CCSD(T)//PBE0-D3(BJ) predicts that the gas-phase reaction HfCl3(OSiMe3) → HfCl3 + OSiMe3 (remark: not checked against measurements) has a bond-breaking enthalpy at 298 K of 604.0 kJ mol⁻¹.

r2SCAN-D4//PBE0-D3(BJ) predicts that the gas-phase reaction HfF3(OH) → HfF2(OH) + F (remark: not checked against measurements) has a bond-breaking enthalpy at 298 K of 662.0 kJ mol⁻¹.

ωB97M-V//PBE0-D3(BJ) predicts that the gas-phase reaction Si(OiPr)4 → Si(OiPr)3 + OiPr (remark: not checked against measurements) has a bond-breaking enthalpy at 298 K of 537.7 kJ mol⁻¹, a reaction free energy at 298 K and 1 bar of 473 kJ mol⁻¹, a reaction free energy at 500 K and 1 bar of 427 kJ mol⁻¹ and a reaction free energy at 700 K and 1 bar of 380 kJ mol⁻¹.

PBE0-D3(BJ) predicts that the gas-phase reaction NbF4(hmds) → NbF4 + hmds (hmds: bis(trimethylsilyl)amido) (remark: not checked against measurements) has a bond-breaking enthalpy at 298 K of 370.8 kJ mol⁻¹ and a ΔS_rxn at 298 K and 1 bar of 231 J/(mol K).

ωB97M(2)//PBE0-D3(BJ) predicts that the gas-phase reaction BCl2(NiPr2) → BCl2 + NiPr2 (remark: not checked against measurements) has a bond-breaking enthalpy at 298 K of 515.6 kJ mol⁻¹.

ωB97M(2)//PBE0-D3(BJ) predicts that the gas-phase reaction Ge(CF3)4 → Ge(CF3)3 + CF3 has a bond-breaking enthalpy at 298 K of 310.8 kJ mol⁻¹.

PBE0-D3(BJ) gives the gas-phase reaction Si(SiMe3)(NMe2)3 → Si(NMe2)3 + SiMe3 a bond-breaking enthalpy at 298 K of 315.5 kJ mol⁻¹ and a ΔS_rxn at 298 K and 1 bar of 200 J/(mol K).

r2SCAN-D4//PBE0-D3(BJ) gives the gas-phase reaction Mo(C4H6)(CO)4 → Mo(C4H6)(CO)3 + CO (C4H6: butadiene) (remark: this method missed its lab check) a bond-breaking enthalpy at 298 K of 140.9 kJ mol⁻¹.